crystal  space group  case  functional  surface energy [J/m²]
BaAgSn (001)  #198  14.5 Å slab  SevenNet-0 (machine-learned potential)  0.42